compound, space group, system, lab value, method, remark, result
orthorhombic Cs2AgCuO4, Amm2, "(010) surface, 13.0 Å film", -, DFT-r2SCAN, -, γ_surf 0.2 J m⁻²
monoclinic AgIr2Cu21, P2/m, -, -, HISS, -, mean density of states in a window of roughly ±0.4 eV centred on E_F 0.286 states/eV per atom
ZrNi6Pt2, Immm, -, -, SevenNet-0 (machine-learned potential), -, enthalpy of formation -0.3 eV/atom
NiCuAl2, Fm-3m, "(110) surface, 10.3 Å film", -, DFT-r2SCAN, -, γ_surf 1.5 J m⁻²
rhombohedral Ba2LaRuO6, R-3, "Pt substitutional on Ru (Pt_Ru), 1 in 4", -, r2SCAN+rVV10, not the ground state, ΔE_sub 2.3 eV
rhombohedral BaPtAl2, R3m, "(11-20) surface, 8.7 Å film", -, DFT-PBEsol, doubtful, mean density of states in a window of roughly ±0.2 eV centred on E_F 0.613 states/eV per atom
orthorhombic Cd2ZnSe3, Imm2, -, -, DFT-r2SCAN, -, enthalpy of formation -0.8 eV/atom
trigonal LaScPd2Ga2, P-3m1, "(10-10) surface, 15.4 Å film", -, BLYP, doubtful: it includes the strain energy of another functional's geometry, γ_surf 1.0 J m⁻²
triclinic ordered PbS0.5Se0.125Te0.375, P-1, -, -, DFT-r2SCAN, -, unit-cell edge length a 4.391 Å; unit cell dimension b 7.591 Å; unit-cell parameter c 15.22 Å
trigonal Ga5AlN3As3, P31m, -, -, DFT-PBEsol, -, mean density of states in a window of roughly ±0.4 eV centred on E_F 0.155 states/eV per atom
tetragonal Zr2Cu2Zn, P4/mbm, "Hg substitutional on Zn (Hg_Zn), 1 in 6", -, DFT-r2SCAN, -, unit-cell edge length a 6.914 Å; unit-cell parameter c 3.564 Å; ⟨d⟩ from the doped site to its 4 NNs 2.758 Å; ΔV_atom/V_atom 0.794 %
trigonal HfZr2MoN4, P3m1, "neutral Zr-on-Hf antisite (Zr_Hf), 32-atom cell", -, DFT-r2SCAN, -, mean radial shift ⟨Δr⟩ of the defect's first neighbours (negative if inward) 0.027 Å; largest displacement of a host atom 0.034 Å
orthorhombic Pt4Ni3Cu9, Amm2, "neutral Ni monovacancy (V_Ni) (next to 7 Cu, 1 Ni and 4 Pt), 32-atom cell, from the pure elements", -, DFT-PBEsol, -, formation energy E_f 1.1 eV
tetragonal BaCrO4, I41/amd, "(100) surface, 11.7 Å film", bulk BaCrO4 (Pnma): band gap = 2.63 eV, DFT-HSE06, -, calculated smallest valence-to-conduction band gap at the same k-point 4.171 eV
tetragonal NbNi8, I4/mmm, "(100) surface, 7.5 Å film", -, PBEsol+DMFT, -, largest local d moment surviving at long times in the paramagnet 0.653 Bohr magnetons; maximum instantaneous local moment of a d shell 1.753 Bohr magnetons; quasiparticle mass enhancement 2.130
tetragonal YbMnSb2, P4/nmm, "neutral Mn monovacancy (V_Mn), 32-atom cell", -, DFT-HSE06, doubtful; 4f moments left out, net spin magnetization integrated over the cell 1.75 Bohr magnetons; maximum site-projected spin moment 4.215 Bohr magnetons
Ca2Au3InAl4, P-4m2, "Cd substituting for In, 1 in 4", -, DFT-r2SCAN, -, ΔE_sub 0.2 eV
BaTi2HfO6, Pmn21, "Rb substituting for Ba, 1 in 4", -, r2SCAN+D3(BJ)-ATM, -, net spin magnetization integrated over the cell 7 Bohr magnetons; maximum site-projected spin moment 0.703 Bohr magnetons
rhombohedral Hf2ZrN2, R3m, "O substitutional on N (O_N) (site 1 of 2), 1 in 14", -, DFT-HSE06, -, mean density of states in a window of roughly ±0.4 eV centred on E_F 0.416 states/eV per atom
Mg2Sc2Pd, I4/mmm, "(110) surface, 6.9 Å film", -, DFT-r2SCAN, -, γ_surf 1.1 J m⁻²
tetragonal Sc2Pd2Ag, P4/mbm, "(100) surface, 14.7 Å film", -, DFT-r2SCAN, -, E_vac − E_F 3.4 eV
monoclinic FeIr5, Cm, "(010) surface, 8.1 Å film", -, DFT (LDA), doubtful: it includes the strain energy of another functional's geometry, γ_surf 3.9 J m⁻²
rhombohedral PtPd2Ge4, R-3m, -, -, optB88-vdW, -, mean density of states in a window of roughly ±0.2 eV centred on E_F 0.360 states/eV per atom
cubic Zn3PbS4, Pm-3m, -, -, WC, doubtful: it includes the strain energy of another functional's geometry, energy relative to the composition-weighted average of PbS and ZnS in their Fm-3m forms 164.4 meV/atom